Relaxed structures from a DFT study of an adlayer of CO on Al-terminated D023-ZrAl3(110)

They can include metastable forms and reference structures, such as a clean host or a free molecule. Learned potentials proposed many of the starting structures, and made any amorphous part.

A slab (Al66C15O15Zr18), relaxed in rev-vdW-DF2 with the first 48 atoms held:
114
Lattice="12.1265 0 0 -0.2084 12.1247 0 0 0 25" pbc="T T F"
Al 6.063 0 6
Al 0.993 1.01 6
Al 8.05 2.021 6
Al 2.979 3.031 6
Al 10.036 4.042 6
Al 4.966 5.052 6
Al -0.104 6.062 6
Al 6.952 7.073 6
Al 1.882 8.083 6
Al 8.938 9.094 6
Al 3.869 10.104 6
Al 10.925 11.114 6
Al 3.529 0.505 7.417
Zr 10.662 1.439 7.417
Zr 5.437 2.602 7.417
Al 0.444 3.537 7.417
Al 7.502 4.546 7.417
Zr 2.508 5.481 7.417
Zr 9.41 6.644 7.417
Al 4.416 7.579 7.417
Al 11.474 8.588 7.417
Zr 6.481 9.523 7.417
Zr 1.256 10.685 7.417
Al 8.389 11.62 7.417
Al 6.063 0 8.834
Al 0.993 1.01 8.834
Al 8.05 2.021 8.834
Al 2.979 3.031 8.834
Al 10.036 4.042 8.834
Al 4.966 5.052 8.834
Al -0.104 6.062 8.834
Al 6.952 7.073 8.834
Al 1.882 8.083 8.834
Al 8.938 9.094 8.834
Al 3.869 10.104 8.834
Al 10.925 11.114 8.834
Zr 3.451 0.581 10.25
Al 10.584 1.516 10.25
Al 5.515 2.525 10.25
Zr 0.522 3.46 10.25
Zr 7.423 4.623 10.25
Al 2.43 5.558 10.25
Al 9.488 6.567 10.25
Zr 4.495 7.502 10.25
Zr 11.396 8.665 10.25
Al 6.403 9.599 10.25
Al 1.334 10.608 10.25
Zr 8.467 11.543 10.25
Al 6.07 0.001 11.571
Al 0.996 1.013 11.648
Al 8.051 2.028 11.571
Al 2.987 3.039 11.646
Al 10.043 4.043 11.571
Al 4.968 5.055 11.648
Al -0.103 6.07 11.571
Al 6.96 7.08 11.646
Al 1.889 8.084 11.571
Al 8.941 9.096 11.648
Al 3.87 10.111 11.571
Al 10.932 11.122 11.645
Al 3.503 0.475 13.223
Zr 10.651 1.406 13.181
Zr 5.403 2.591 13.181
Al 0.414 3.51 13.223
Al 7.475 4.516 13.223
Zr 2.497 5.448 13.181
Zr 9.376 6.633 13.181
Al 4.386 7.552 13.223
Al 11.448 8.558 13.224
Zr 6.47 9.489 13.181
Zr 1.223 10.675 13.181
Al 8.359 11.594 13.223
Al 6.081 0.026 14.312
Al 8.074 2.039 14.312
Al 2.888 2.939 14.349
Al 10.053 4.067 14.312
Al -0.08 6.08 14.312
Al 6.861 6.981 14.349
Al 1.899 8.109 14.312
Al 3.893 10.122 14.312
Al 10.834 11.022 14.349
Al 1.063 1.08 14.486
Al 5.035 5.122 14.486
Al 9.007 9.164 14.486
C 10.378 0.992 15.314
C 4.993 2.315 15.313
C 2.226 5.035 15.314
C 8.965 6.356 15.314
C 6.2 9.076 15.314
C 0.813 10.402 15.314
C 7.898 2.647 16.211
C 10.658 3.905 16.213
C 11.871 6.689 16.211
C 2.507 7.949 16.212
C 3.719 10.733 16.211
C 6.481 11.987 16.212
C 1.264 1.309 16.444
C 5.244 5.341 16.444
C 9.222 9.376 16.444
O 10.225 0.81 16.479
O 4.814 2.16 16.479
O 2.074 4.855 16.48
O 8.787 6.201 16.48
O 6.047 8.895 16.48
O 0.635 10.249 16.48
O 7.677 3.02 17.274
O 11.03 3.694 17.279
O 11.651 7.064 17.274
O 2.88 7.739 17.278
O 3.499 11.109 17.273
O 6.856 11.775 17.277
O 1.413 1.486 17.567
O 5.402 5.508 17.567
O 9.386 9.536 17.568

A slab (Al66C15O15Zr18), relaxed in rev-vdW-DF2 with the first 48 atoms held:
114
Lattice="12.1265 0 0 -0.2084 12.1247 0 0 0 25" pbc="T T F"
Al 6.063 0 6
Al 0.993 1.01 6
Al 8.05 2.021 6
Al 2.979 3.031 6
Al 10.036 4.042 6
Al 4.966 5.052 6
Al -0.104 6.062 6
Al 6.952 7.073 6
Al 1.882 8.083 6
Al 8.938 9.094 6
Al 3.869 10.104 6
Al 10.925 11.114 6
Al 3.529 0.505 7.417
Zr 10.662 1.439 7.417
Zr 5.437 2.602 7.417
Al 0.444 3.537 7.417
Al 7.502 4.546 7.417
Zr 2.508 5.481 7.417
Zr 9.41 6.644 7.417
Al 4.416 7.579 7.417
Al 11.474 8.588 7.417
Zr 6.481 9.523 7.417
Zr 1.256 10.685 7.417
Al 8.389 11.62 7.417
Al 6.063 0 8.834
Al 0.993 1.01 8.834
Al 8.05 2.021 8.834
Al 2.979 3.031 8.834
Al 10.036 4.042 8.834
Al 4.966 5.052 8.834
Al -0.104 6.062 8.834
Al 6.952 7.073 8.834
Al 1.882 8.083 8.834
Al 8.938 9.094 8.834
Al 3.869 10.104 8.834
Al 10.925 11.114 8.834
Zr 3.451 0.581 10.25
Al 10.584 1.516 10.25
Al 5.515 2.525 10.25
Zr 0.522 3.46 10.25
Zr 7.423 4.623 10.25
Al 2.43 5.558 10.25
Al 9.488 6.567 10.25
Zr 4.495 7.502 10.25
Zr 11.396 8.665 10.25
Al 6.403 9.599 10.25
Al 1.334 10.608 10.25
Zr 8.467 11.543 10.25
Al 6.071 0.002 11.572
Al 0.996 1.013 11.648
Al 8.051 2.029 11.572
Al 2.987 3.039 11.647
Al 10.044 4.043 11.572
Al 4.969 5.055 11.648
Al -0.102 6.07 11.572
Al 6.96 7.08 11.647
Al 1.89 8.085 11.572
Al 8.941 9.096 11.648
Al 3.871 10.112 11.572
Al 10.932 11.122 11.647
Al 3.503 0.476 13.222
Zr 10.652 1.407 13.181
Zr 5.405 2.591 13.181
Al 0.416 3.511 13.223
Al 7.475 4.518 13.223
Zr 2.498 5.449 13.181
Zr 9.378 6.633 13.181
Al 4.388 7.553 13.222
Al 11.448 8.559 13.223
Zr 6.471 9.491 13.181
Zr 1.224 10.674 13.18
Al 8.362 11.594 13.223
Al 6.082 0.026 14.312
Al 8.075 2.041 14.312
Al 10.055 4.068 14.312
Al -0.078 6.082 14.312
Al 1.9 8.109 14.312
Al 3.895 10.123 14.312
Al 2.891 2.941 14.354
Al 6.863 6.983 14.354
Al 10.837 11.024 14.354
Al 1.065 1.083 14.486
Al 5.036 5.125 14.486
Al 9.01 9.166 14.486
C 10.378 1.001 15.315
C 5.003 2.308 15.315
C 2.225 5.043 15.315
C 8.977 6.352 15.315
C 6.196 9.085 15.315
C 0.823 10.39 15.315
C 7.914 2.675 16.204
C 10.695 3.917 16.203
C 11.888 6.721 16.202
C 2.548 7.956 16.2
C 3.732 10.763 16.202
C 6.514 11.998 16.203
O 10.225 0.825 16.481
C 1.251 1.274 16.451
O 4.83 2.152 16.481
O 2.073 4.867 16.482
C 5.232 5.311 16.451
O 8.804 6.196 16.482
O 6.043 8.908 16.481
C 9.199 9.357 16.451
O 0.65 10.234 16.481
O 7.703 3.063 17.264
O 11.089 3.711 17.262
O 11.677 7.114 17.261
O 2.948 7.748 17.257
O 3.518 11.155 17.26
O 6.908 11.792 17.262
O 1.394 1.422 17.579
O 5.385 5.452 17.578
O 9.344 9.504 17.579

A slab (Al66C15O15Zr18), relaxed in rev-vdW-DF2 with the first 48 atoms held:
114
Lattice="12.1265 0 0 -0.2084 12.1247 0 0 0 25" pbc="T T F"
Al 6.063 0 6
Al 0.993 1.01 6
Al 8.05 2.021 6
Al 2.979 3.031 6
Al 10.036 4.042 6
Al 4.966 5.052 6
Al -0.104 6.062 6
Al 6.952 7.073 6
Al 1.882 8.083 6
Al 8.938 9.094 6
Al 3.869 10.104 6
Al 10.925 11.114 6
Al 3.529 0.505 7.417
Zr 10.662 1.439 7.417
Zr 5.437 2.602 7.417
Al 0.444 3.537 7.417
Al 7.502 4.546 7.417
Zr 2.508 5.481 7.417
Zr 9.41 6.644 7.417
Al 4.416 7.579 7.417
Al 11.474 8.588 7.417
Zr 6.481 9.523 7.417
Zr 1.256 10.685 7.417
Al 8.389 11.62 7.417
Al 6.063 0 8.834
Al 0.993 1.01 8.834
Al 8.05 2.021 8.834
Al 2.979 3.031 8.834
Al 10.036 4.042 8.834
Al 4.966 5.052 8.834
Al -0.104 6.062 8.834
Al 6.952 7.073 8.834
Al 1.882 8.083 8.834
Al 8.938 9.094 8.834
Al 3.869 10.104 8.834
Al 10.925 11.114 8.834
Zr 3.451 0.581 10.25
Al 10.584 1.516 10.25
Al 5.515 2.525 10.25
Zr 0.522 3.46 10.25
Zr 7.423 4.623 10.25
Al 2.43 5.558 10.25
Al 9.488 6.567 10.25
Zr 4.495 7.502 10.25
Zr 11.396 8.665 10.25
Al 6.403 9.599 10.25
Al 1.334 10.608 10.25
Zr 8.467 11.543 10.25
Al 6.07 0.001 11.579
Al 0.989 1.002 11.646
Al 8.049 2.028 11.573
Al 10.033 4.048 11.577
Al -0.103 6.057 11.57
Al 6.959 7.075 11.648
Al 1.895 8.081 11.569
Al 3.871 10.109 11.574
Al 10.938 11.122 11.649
Al 2.973 3.031 11.66
Al 4.972 5.053 11.659
Al 8.947 9.093 11.654
Zr 2.5 5.481 12.992
Zr 10.652 1.424 13.178
Zr 5.385 2.584 13.201
Al 7.443 4.518 13.238
Zr 9.368 6.634 13.195
Al 4.387 7.534 13.218
Al 11.442 8.557 13.235
Zr 6.483 9.475 13.187
Zr 1.233 10.656 13.191
Al 8.36 11.6 13.223
Al 3.476 0.506 13.29
Al 0.472 3.534 13.3
Al 6.073 0.009 14.315
Al 8.063 2.046 14.31
Al 10.05 4.071 14.303
Al -0.036 6.068 14.314
Al 1.923 8.039 14.298
Al 3.901 10.123 14.306
Al 10.845 11.034 14.349
Al 6.834 6.95 14.36
Al 1.059 1.101 14.493
Al 2.888 3.089 14.517
Al 4.929 5.128 14.503
Al 9.015 9.176 14.493
C 10.354 0.983 15.297
C 5.057 2.22 15.332
C 8.972 6.356 15.334
C 6.247 9.057 15.321
C 0.801 10.267 15.303
C 7.915 2.62 16.225
C 10.635 3.843 16.205
C 2.529 7.792 16.2
C 3.719 10.614 16.239
C 6.514 11.94 16.209
C 11.94 6.478 16.265
C 2.516 3.743 16.382
C 5.304 5.283 16.441
O 10.185 0.777 16.458
C 1.156 1.01 16.473
O 4.93 2.024 16.498
O 8.812 6.195 16.5
O 6.1 8.872 16.488
C 9.281 9.332 16.451
O 0.602 10.061 16.458
O 2.905 7.507 17.249
O 7.714 2.969 17.3
O 11.003 3.574 17.26
O 3.504 10.926 17.323
O 6.926 11.703 17.254
O 2.121 4.164 17.377
O 11.849 6.704 17.388
O 1.248 0.971 17.616
O 5.521 5.423 17.562
O 9.498 9.437 17.572

A slab (Al66C15O15Zr18), relaxed in rev-vdW-DF2 with the first 48 atoms held:
114
Lattice="12.1265 0 0 -0.2084 12.1247 0 0 0 25" pbc="T T F"
Al 6.063 0 6
Al 0.993 1.01 6
Al 8.05 2.021 6
Al 2.979 3.031 6
Al 10.036 4.042 6
Al 4.966 5.052 6
Al -0.104 6.062 6
Al 6.952 7.073 6
Al 1.882 8.083 6
Al 8.938 9.094 6
Al 3.869 10.104 6
Al 10.925 11.114 6
Al 3.529 0.505 7.417
Zr 10.662 1.439 7.417
Zr 5.437 2.602 7.417
Al 0.444 3.537 7.417
Al 7.502 4.546 7.417
Zr 2.508 5.481 7.417
Zr 9.41 6.644 7.417
Al 4.416 7.579 7.417
Al 11.474 8.588 7.417
Zr 6.481 9.523 7.417
Zr 1.256 10.685 7.417
Al 8.389 11.62 7.417
Al 6.063 0 8.834
Al 0.993 1.01 8.834
Al 8.05 2.021 8.834
Al 2.979 3.031 8.834
Al 10.036 4.042 8.834
Al 4.966 5.052 8.834
Al -0.104 6.062 8.834
Al 6.952 7.073 8.834
Al 1.882 8.083 8.834
Al 8.938 9.094 8.834
Al 3.869 10.104 8.834
Al 10.925 11.114 8.834
Zr 3.451 0.581 10.25
Al 10.584 1.516 10.25
Al 5.515 2.525 10.25
Zr 0.522 3.46 10.25
Zr 7.423 4.623 10.25
Al 2.43 5.558 10.25
Al 9.488 6.567 10.25
Zr 4.495 7.502 10.25
Zr 11.396 8.665 10.25
Al 6.403 9.599 10.25
Al 1.334 10.608 10.25
Zr 8.467 11.543 10.25
Al 6.068 -0.001 11.559
Al 0.99 1.007 11.645
Al 8.047 2.024 11.552
Al 10.043 4.044 11.569
Al 12.02 6.068 11.581
Al 6.955 7.079 11.649
Al 1.891 8.084 11.57
Al 8.94 9.101 11.645
Al 3.877 10.109 11.577
Al 10.941 11.12 11.641
Al 2.977 3.022 11.667
Al 4.963 5.065 11.669
Zr 10.641 1.405 13.156
Zr 5.453 2.637 13.179
Al 7.496 4.559 13.173
Zr 2.47 5.424 13.207
Zr 9.365 6.667 13.196
Al 4.381 7.542 13.212
Al 11.461 8.565 13.218
Zr 6.482 9.484 13.185
Zr 1.255 10.67 13.166
Al 8.372 11.582 13.202
Al 3.522 0.529 13.313
Al 0.406 3.49 13.29
Al 8.073 2.03 14.181
Al 6.101 0.017 14.303
Al 9.999 4.058 14.325
Al 12.008 6.079 14.32
Al 1.902 8.096 14.317
Al 3.905 10.109 14.305
Al 10.866 11.036 14.338
Al 6.835 6.966 14.355
Al 1.053 1.058 14.493
Al 2.942 2.949 14.522
Al 4.995 5.13 14.504
Al 9.027 9.19 14.493
C 10.162 0.963 15.253
C 6.039 2.937 15.264
C 2.097 5.13 15.331
C 8.946 6.473 15.333
C 6.232 9.101 15.328
C 0.825 10.361 15.284
C 6.633 0.028 16.221
C 11.809 6.721 16.215
C 2.426 7.997 16.247
C 3.713 10.723 16.205
C 10.316 3.869 16.299
O 9.919 0.768 16.401
O 6.355 3.059 16.406
C 9.211 9.479 16.446
O 0.628 10.194 16.448
C 0.844 1.1 16.467
C 3.376 2.589 16.453
O 1.898 4.999 16.498
C 5.002 5.546 16.464
O 8.756 6.339 16.5
O 6.082 8.954 16.498
O 11.56 7.136 17.256
O 2.712 7.852 17.349
O 3.46 11.107 17.258
O 6.758 12.082 17.317
O 10.56 3.668 17.4
O 3.656 2.207 17.497
O 5.032 5.933 17.543
O 0.719 1.169 17.605
O 9.334 9.703 17.564

A slab (Al66C18O18Zr18), relaxed in rev-vdW-DF2 with the first 48 atoms held:
120
Lattice="12.1265 0 0 -0.2084 12.1247 0 0 0 25" pbc="T T F"
Al 6.063 0 6
Al 0.993 1.01 6
Al 8.05 2.021 6
Al 2.979 3.031 6
Al 10.036 4.042 6
Al 4.966 5.052 6
Al -0.104 6.062 6
Al 6.952 7.073 6
Al 1.882 8.083 6
Al 8.938 9.094 6
Al 3.869 10.104 6
Al 10.925 11.114 6
Al 3.529 0.505 7.417
Zr 10.662 1.439 7.417
Zr 5.437 2.602 7.417
Al 0.444 3.537 7.417
Al 7.502 4.546 7.417
Zr 2.508 5.481 7.417
Zr 9.41 6.644 7.417
Al 4.416 7.579 7.417
Al 11.474 8.588 7.417
Zr 6.481 9.523 7.417
Zr 1.256 10.685 7.417
Al 8.389 11.62 7.417
Al 6.063 0 8.834
Al 0.993 1.01 8.834
Al 8.05 2.021 8.834
Al 2.979 3.031 8.834
Al 10.036 4.042 8.834
Al 4.966 5.052 8.834
Al -0.104 6.062 8.834
Al 6.952 7.073 8.834
Al 1.882 8.083 8.834
Al 8.938 9.094 8.834
Al 3.869 10.104 8.834
Al 10.925 11.114 8.834
Zr 3.451 0.581 10.25
Al 10.584 1.516 10.25
Al 5.515 2.525 10.25
Zr 0.522 3.46 10.25
Zr 7.423 4.623 10.25
Al 2.43 5.558 10.25
Al 9.488 6.567 10.25
Zr 4.495 7.502 10.25
Zr 11.396 8.665 10.25
Al 6.403 9.599 10.25
Al 1.334 10.608 10.25
Zr 8.467 11.543 10.25
Al 6.064 -0.001 11.635
Al 8.049 2.021 11.635
Al 10.036 4.041 11.635
Al -0.105 6.063 11.635
Al 1.883 8.082 11.635
Al 3.868 10.104 11.635
Al 0.998 1.015 11.662
Al 2.97 3.021 11.663
Al 4.971 5.057 11.662
Al 6.942 7.063 11.663
Al 8.943 9.098 11.662
Al 10.915 11.104 11.663
Zr 10.647 1.443 13.145
Zr 5.441 2.587 13.145
Zr 2.493 5.485 13.145
Zr 9.414 6.629 13.145
Zr 6.466 9.527 13.145
Zr 1.26 10.67 13.145
Al 3.449 0.572 13.2
Al 0.512 3.458 13.201
Al 7.421 4.613 13.2
Al 4.485 7.5 13.201
Al 11.394 8.655 13.2
Al 8.458 11.542 13.201
Al 8.041 2.008 14.382
Al 10.023 4.033 14.382
Al 12.014 6.049 14.382
Al 1.868 8.075 14.382
Al 3.86 10.091 14.382
Al 5.842 12.117 14.382
Al 1.031 1.049 14.512
Al 2.93 2.981 14.511
Al 5.004 5.091 14.512
Al 6.903 7.023 14.511
Al 8.977 9.133 14.512
Al 10.876 11.065 14.511
C 10.472 1.597 15.312
C 5.598 2.416 15.312
C 2.318 5.638 15.312
C 9.569 6.457 15.312
C 6.292 9.681 15.312
C 1.417 10.499 15.312
C 7.6 0.439 15.755
C 8.461 3.565 15.755
C 11.571 4.48 15.756
C 0.307 7.605 15.755
C 3.417 8.522 15.755
C 4.281 11.648 15.755
C 0.971 0.99 16.533
O 10.397 1.665 16.488
O 5.668 2.342 16.488
C 2.977 3.028 16.535
C 4.944 5.031 16.533
O 2.243 5.706 16.488
O 9.639 6.383 16.488
C 6.948 7.07 16.535
C 8.917 9.072 16.533
O 6.216 9.749 16.488
O 1.486 10.425 16.488
C 10.922 11.111 16.535
O 4.008 0.003 16.719
O -0.068 4.008 16.72
O 7.98 4.045 16.719
O 3.904 8.051 16.72
O 11.953 8.085 16.719
O 7.878 12.092 16.72
O 1.03 1.048 17.672
O 2.913 2.963 17.672
O 5.002 5.09 17.672
O 6.884 7.005 17.672
O 8.976 9.131 17.672
O 10.858 11.046 17.672

A slab (Al66C18O18Zr18), relaxed in rev-vdW-DF2 with the first 48 atoms held:
120
Lattice="12.1265 0 0 -0.2084 12.1247 0 0 0 25" pbc="T T F"
Al 6.063 0 6
Al 0.993 1.01 6
Al 8.05 2.021 6
Al 2.979 3.031 6
Al 10.036 4.042 6
Al 4.966 5.052 6
Al -0.104 6.062 6
Al 6.952 7.073 6
Al 1.882 8.083 6
Al 8.938 9.094 6
Al 3.869 10.104 6
Al 10.925 11.114 6
Al 3.529 0.505 7.417
Zr 10.662 1.439 7.417
Zr 5.437 2.602 7.417
Al 0.444 3.537 7.417
Al 7.502 4.546 7.417
Zr 2.508 5.481 7.417
Zr 9.41 6.644 7.417
Al 4.416 7.579 7.417
Al 11.474 8.588 7.417
Zr 6.481 9.523 7.417
Zr 1.256 10.685 7.417
Al 8.389 11.62 7.417
Al 6.063 0 8.834
Al 0.993 1.01 8.834
Al 8.05 2.021 8.834
Al 2.979 3.031 8.834
Al 10.036 4.042 8.834
Al 4.966 5.052 8.834
Al -0.104 6.062 8.834
Al 6.952 7.073 8.834
Al 1.882 8.083 8.834
Al 8.938 9.094 8.834
Al 3.869 10.104 8.834
Al 10.925 11.114 8.834
Zr 3.451 0.581 10.25
Al 10.584 1.516 10.25
Al 5.515 2.525 10.25
Zr 0.522 3.46 10.25
Zr 7.423 4.623 10.25
Al 2.43 5.558 10.25
Al 9.488 6.567 10.25
Zr 4.495 7.502 10.25
Zr 11.396 8.665 10.25
Al 6.403 9.599 10.25
Al 1.334 10.608 10.25
Zr 8.467 11.543 10.25
Al 6.063 0 11.635
Al 8.05 2.021 11.635
Al 10.036 4.042 11.635
Al -0.104 6.062 11.635
Al 1.882 8.083 11.635
Al 3.869 10.104 11.635
Al 1.001 1.018 11.662
Al 2.973 3.023 11.662
Al 4.974 5.059 11.662
Al 6.945 7.065 11.662
Al 8.947 9.101 11.662
Al 10.918 11.107 11.662
Zr 10.654 1.449 13.144
Zr 5.447 2.592 13.146
Zr 2.5 5.49 13.144
Zr 9.42 6.634 13.146
Zr 6.472 9.532 13.145
Zr 1.266 10.676 13.146
Al 3.456 0.577 13.201
Al 0.519 3.464 13.2
Al 7.429 4.618 13.201
Al 4.491 7.506 13.2
Al 11.401 8.66 13.201
Al 8.464 11.547 13.2
Al 6.064 0 14.383
Al 8.051 2.021 14.382
Al 10.037 4.041 14.383
Al -0.103 6.062 14.382
Al 1.883 8.083 14.383
Al 3.87 10.104 14.382
Al 1.038 1.055 14.511
Al 2.936 2.987 14.511
Al 5.011 5.096 14.511
Al 6.909 7.029 14.511
Al 8.983 9.138 14.511
Al 10.882 11.07 14.511
C 10.492 1.612 15.311
C 5.612 2.427 15.313
C 2.338 5.654 15.311
C 9.585 6.468 15.313
C 6.31 9.695 15.312
C 1.431 10.51 15.313
C 7.623 0.456 15.753
C 8.486 3.577 15.761
C 11.596 4.497 15.752
C 0.332 7.619 15.761
C 3.441 8.539 15.753
C 4.304 11.661 15.76
C 0.989 0.999 16.534
O 10.42 1.683 16.487
O 5.685 2.355 16.488
C 2.989 3.043 16.534
C 4.961 5.041 16.533
O 2.267 5.725 16.487
O 9.658 6.396 16.488
C 6.962 7.085 16.534
C 8.934 9.082 16.534
O 6.239 9.767 16.487
O 1.503 10.438 16.488
C 10.934 11.126 16.534
O 4.032 0.008 16.728
O -0.044 4.019 16.714
O 8.006 4.049 16.729
O 3.927 8.063 16.715
O 11.978 8.091 16.728
O 7.901 12.103 16.715
O 1.054 1.059 17.672
O 2.928 2.981 17.672
O 5.026 5.101 17.672
O 6.901 7.022 17.672
O 8.999 9.142 17.672
O 10.873 11.064 17.672

A slab (Al66C18O18Zr18), relaxed in rev-vdW-DF2 with the first 48 atoms held:
120
Lattice="12.1265 0 0 -0.2084 12.1247 0 0 0 25" pbc="T T F"
Al 6.063 0 6
Al 0.993 1.01 6
Al 8.05 2.021 6
Al 2.979 3.031 6
Al 10.036 4.042 6
Al 4.966 5.052 6
Al -0.104 6.062 6
Al 6.952 7.073 6
Al 1.882 8.083 6
Al 8.938 9.094 6
Al 3.869 10.104 6
Al 10.925 11.114 6
Al 3.529 0.505 7.417
Zr 10.662 1.439 7.417
Zr 5.437 2.602 7.417
Al 0.444 3.537 7.417
Al 7.502 4.546 7.417
Zr 2.508 5.481 7.417
Zr 9.41 6.644 7.417
Al 4.416 7.579 7.417
Al 11.474 8.588 7.417
Zr 6.481 9.523 7.417
Zr 1.256 10.685 7.417
Al 8.389 11.62 7.417
Al 6.063 0 8.834
Al 0.993 1.01 8.834
Al 8.05 2.021 8.834
Al 2.979 3.031 8.834
Al 10.036 4.042 8.834
Al 4.966 5.052 8.834
Al -0.104 6.062 8.834
Al 6.952 7.073 8.834
Al 1.882 8.083 8.834
Al 8.938 9.094 8.834
Al 3.869 10.104 8.834
Al 10.925 11.114 8.834
Zr 3.451 0.581 10.25
Al 10.584 1.516 10.25
Al 5.515 2.525 10.25
Zr 0.522 3.46 10.25
Zr 7.423 4.623 10.25
Al 2.43 5.558 10.25
Al 9.488 6.567 10.25
Zr 4.495 7.502 10.25
Zr 11.396 8.665 10.25
Al 6.403 9.599 10.25
Al 1.334 10.608 10.25
Zr 8.467 11.543 10.25
Al 6.065 0 11.635
Al 8.05 2.022 11.634
Al 10.037 4.042 11.635
Al -0.104 6.063 11.635
Al 1.883 8.083 11.635
Al 3.869 10.105 11.635
Al 0.999 1.016 11.661
Al 2.97 3.022 11.663
Al 4.971 5.058 11.662
Al 6.943 7.064 11.663
Al 8.944 9.099 11.662
Al 10.916 11.105 11.663
Zr 10.65 1.446 13.145
Zr 5.444 2.59 13.145
Zr 2.496 5.488 13.146
Zr 9.417 6.632 13.145
Zr 6.468 9.529 13.145
Zr 1.263 10.673 13.145
Al 3.452 0.574 13.2
Al 0.516 3.461 13.201
Al 7.424 4.617 13.2
Al 4.488 7.503 13.201
Al 11.397 8.658 13.2
Al 8.46 11.545 13.201
Al 8.044 2.012 14.381
Al 10.027 4.037 14.382
Al 12.017 6.054 14.382
Al 1.872 8.078 14.382
Al 3.864 10.094 14.382
Al 5.845 12.12 14.382
Al 1.036 1.053 14.51
Al 2.936 2.985 14.513
Al 5.009 5.095 14.51
Al 6.908 7.027 14.513
Al 8.981 9.137 14.51
Al 10.88 11.069 14.513
C 10.48 1.604 15.313
C 5.604 2.422 15.311
C 2.325 5.645 15.313
C 9.576 6.463 15.312
C 6.298 9.687 15.312
C 1.422 10.505 15.312
C 7.605 0.446 15.755
C 8.467 3.571 15.755
C 11.576 4.489 15.757
C 0.314 7.612 15.757
C 3.423 8.528 15.757
C 4.284 11.652 15.755
C 0.981 0.997 16.531
O 10.406 1.675 16.488
O 5.674 2.348 16.487
C 2.985 3.037 16.536
C 4.954 5.039 16.531
O 2.251 5.715 16.488
O 9.647 6.391 16.487
C 6.958 7.079 16.536
C 8.926 9.08 16.531
O 6.225 9.757 16.488
O 1.492 10.432 16.488
C 10.93 11.12 16.536
O 4.011 0.007 16.718
O -0.068 4.018 16.724
O 7.984 4.049 16.719
O 3.907 8.056 16.723
O 11.959 8.089 16.721
O 7.882 12.097 16.72
O 1.039 1.06 17.67
O 2.921 2.976 17.674
O 5.013 5.101 17.67
O 6.893 7.016 17.674
O 8.987 9.141 17.67
O 10.866 11.059 17.674

A slab (Al66C21O21Zr18), relaxed in rev-vdW-DF2 with the first 48 atoms held:
126
Lattice="12.1265 0 0 -0.2084 12.1247 0 0 0 25" pbc="T T F"
Al 6.063 0 6
Al 0.993 1.01 6
Al 8.05 2.021 6
Al 2.979 3.031 6
Al 10.036 4.042 6
Al 4.966 5.052 6
Al -0.104 6.062 6
Al 6.952 7.073 6
Al 1.882 8.083 6
Al 8.938 9.094 6
Al 3.869 10.104 6
Al 10.925 11.114 6
Al 3.529 0.505 7.417
Zr 10.662 1.439 7.417
Zr 5.437 2.602 7.417
Al 0.444 3.537 7.417
Al 7.502 4.546 7.417
Zr 2.508 5.481 7.417
Zr 9.41 6.644 7.417
Al 4.416 7.579 7.417
Al 11.474 8.588 7.417
Zr 6.481 9.523 7.417
Zr 1.256 10.685 7.417
Al 8.389 11.62 7.417
Al 6.063 0 8.834
Al 0.993 1.01 8.834
Al 8.05 2.021 8.834
Al 2.979 3.031 8.834
Al 10.036 4.042 8.834
Al 4.966 5.052 8.834
Al -0.104 6.062 8.834
Al 6.952 7.073 8.834
Al 1.882 8.083 8.834
Al 8.938 9.094 8.834
Al 3.869 10.104 8.834
Al 10.925 11.114 8.834
Zr 3.451 0.581 10.25
Al 10.584 1.516 10.25
Al 5.515 2.525 10.25
Zr 0.522 3.46 10.25
Zr 7.423 4.623 10.25
Al 2.43 5.558 10.25
Al 9.488 6.567 10.25
Zr 4.495 7.502 10.25
Zr 11.396 8.665 10.25
Al 6.403 9.599 10.25
Al 1.334 10.608 10.25
Zr 8.467 11.543 10.25
Al 6.085 0.016 11.637
Al 8.062 2.036 11.592
Al 10.029 4.043 11.564
Al -0.105 6.058 11.582
Al 1.906 8.075 11.597
Al 0.987 1.024 11.684
Al 2.984 3.017 11.729
Al 4.983 5.053 11.698
Al 6.97 7.088 11.706
Al 8.931 9.104 11.695
Al 3.854 10.075 11.66
Al 10.899 11.078 11.68
Al 3.488 0.493 12.828
Al 11.649 8.478 13.052
Zr 1.23 10.68 13.076
Zr 10.704 1.335 13.212
Zr 2.537 5.49 13.171
Al 4.459 7.583 13.206
Zr 6.432 9.625 13.167
Al 8.444 11.585 13.214
Zr 5.461 2.582 13.273
Al 7.475 4.604 13.271
Zr 9.422 6.696 13.341
Al 0.632 3.329 13.453
Al 8.15 2.075 14.307
Al 10.161 4.008 14.272
Al -0.028 5.869 14.344
Al 1.957 8.19 14.425
Al 3.87 10.54 14.379
Al 10.921 10.775 14.531
C 4.3 0.556 14.596
Al 5.017 5.138 14.56
Al 6.817 7.109 14.572
Al 6.267 0.132 14.658
Al 1.293 0.895 14.682
Al 8.672 9.25 14.737
Al 3.02 3.018 14.781
C 10.532 8.472 14.76
C 1.594 10.815 15.186
C 10.217 0.911 15.29
O 3.161 1.189 15.311
C 2.676 5.908 15.273
C 6.261 9.909 15.286
C 5.468 2.565 15.442
C 9.141 6.177 15.426
C 3.713 8.973 15.645
O 11.028 8.377 15.968
C 8.116 2.906 16.133
C 10.665 3.664 16.171
C 1.144 8.247 16.338
O 9.923 0.737 16.431
C -0.073 5.978 16.36
O 2.729 6.108 16.448
O 1.806 10.932 16.372
O 6.252 9.964 16.488
C 0.78 1.149 16.628
O 5.392 2.433 16.619
C 5.03 5.05 16.605
O 9.095 6.025 16.593
C 6.747 7.331 16.615
C 11.145 10.527 16.579
C 6.854 0.247 16.713
C 2.562 3.368 16.735
O 4.073 8.505 16.671
C 8.677 9.242 16.835
O 7.929 3.391 17.161
O 10.9 3.397 17.266
O -0.099 5.872 17.5
O 1.19 8.426 17.469
O 7.317 0.365 17.744
O 0.436 1.287 17.709
O 5.184 5.041 17.737
O 6.614 7.264 17.75
O 11.316 10.632 17.704
O 2.282 3.591 17.823
O 8.754 9.279 17.973
C 3.844 12.043 18.127
O 3.317 0.356 18.87
